Computed values

* Ca2CoRh3 (space group R-3m): PET-OMat-S (machine-learned potential) volume 17.4 Å³/atom